Computed values

[r²SCAN+SOC] Sr-Pt-Cu compound SrPtCu (P6̄m2), in the unit cell of SrPtZn: D(E) averaged from about 0.2 eV below to about 0.2 eV above EF = 0.380 states/eV per atom, average electron speed at the Fermi level = 6.635 10⁵ m/s
[MVS] HfSi3C4 (Amm2): hole effective mass (harmonic mean over directions) = 1.462 mₑ
[SevenNet-0+D3(BJ) (machine-learned potential)] hafnium platinum sulfide (HfPtS₄) (P3̄m1), (0001) plane strained biaxially by +2%: average volume per atom = 19.7 Å^3/atom
[r²SCAN+SOC] Sr-Y-Zn compound SrYZn (I4/mmm): average volume per atom = 32.2 Å^3/atom
[r2SCAN] As1 Ga3 In2 P4 (R3m) (remark: without LO-TO splitting): highest optical phonon frequency at Γ = 370 cm^-1
[PET-OMAD-S (machine-learned potential)] TiW (Fd-3m): heat of formation = -0.06 eV/atom
[r2SCAN] Ta3Nb2Mo (Cmmm): D(E) averaged from about 0.4 eV below to about 0.4 eV above EF = 1.123 states/eV per atom, maximum zone-centre vibrational frequency of the computational cell = 214.2 cm^-1, E_mix (ref. Nb₅Mo and Ta₅Mo, both Cmmm) = -15.74 meV/atom
[r2SCAN] Ni-Cu compound NiCu (R3̄m): lattice constant a = 2.488 Å, c-axis lattice parameter = 24.51 Å, mass density = 9.272 g/cm3, average nearest-neighbour interatomic distance = 2.461 Å
[BEEF-vdW] hafnium zirconium boride (HfZrB₄) (Pmma), 2/2 superlattice: heat of formation = -1.02 eV/atom
[LDA] Sc-Ni-Cu-Zn compound ScNiCuZn (F4̄3m): D(E) averaged from about 0.2 eV below to about 0.2 eV above EF = 0.575 states/eV per atom, average electron speed at the Fermi level = 5.241 10⁵ m/s
[HSE06] O3 Si1 Tl1 (P3̄1m): calculated bandgap = 1.01 eV
[PET-OMat-S (machine-learned potential)] Ca4 Se1 Te3 (R3m): heat of formation = -1.49 eV/atom
[PBEsol] Ta-Mo-Pt-Al compound TaMoPt₂Al₄ (Pmmm): wavenumber of the lowest-lying optical phonon at the Brillouin zone centre (negative if imaginary) = 76.41 cm^-1
[LDA] Ti2Al (I4/mmm): calculated bandgap = 0.00 eV
[PBEsol] Ir-In compound Ir₅In (P6̄2m): C33 = 515.0 GPa, C44 = 105.6 GPa, direction-averaged ωp = 3.781 eV, ħω_p,ab = 3.533 eV, unscreened plasma frequency along c = 4.235 eV, ⟨ρλ⟩ (orientational average) = 11.99 10⁻¹⁶ Ω m²
[r2SCAN] magnesium rhodium fluoride (MgRhF₆) (R3̄): mass density = 4.103 g/cm3, average nearest-neighbour interatomic distance = 1.923 Å, c-axis lattice parameter = 13.55 Å, average nearest-neighbor distance at the 6-coordinate Mg site = 1.985 Å
[LC-ωPBE] disodium peroxide (P6₃/mmc), at a pressure of 3 GPa: calculated lowest direct bandgap = 9.960 eV
[r²SCAN+D3(BJ)-ATM] sodium aluminum gallium selenide (Na₂AlGaSe₄) (I4̄2m) (remark: without LO-TO splitting): highest optical phonon frequency at Γ = 379 cm^-1
[HISS] Sn2Ge3SSe4 (R3m) (remark: doubtful: it relaxed to a cell whose proportions differ from the given one's by over 8%): average volume per atom = 25.0 Å^3/atom
[PBEsol] lithium copper indium telluride (LiCuIn₂Te₄) (I4̄2m): C13 = 30.94 GPa, C33 = 48.78 GPa, C44 = 21.16 GPa, ν (Hill average) = 0.320, longitudinal sound speed in the polycrystalline material = 3.252 km s⁻¹, polycrystalline shear wave velocity = 1.673 km s⁻¹
[PBEsol] palladium nickel chloride (PdNiCl₆) (R3̄) (remark: not the ground state): net spin moment = 0.25 μB per atom
[r2SCAN] chromium tantalum carbide (Cr₂Ta₂C₃) (C2/m), (010)-plane biaxial strain: +3%, cell clamped out of plane: wavenumber of the lowest-lying optical phonon at the Brillouin zone centre (negative if imaginary) = 114.6 cm^-1
[PBEsol] Ti-Pt-Al compound TiPtAl₂ (P4/mmm): bulk modulus B0 = 160 GPa
[r2SCAN] Na3TeO3F3 (R3), at 3 GPa: calculated lowest direct bandgap = 3.570 eV